Calculations on LiIr2Sn3 [P63/mmc] with DFT (r2SCAN) yield an elastic shear modulus of 54 GPa and an E of 143 GPa.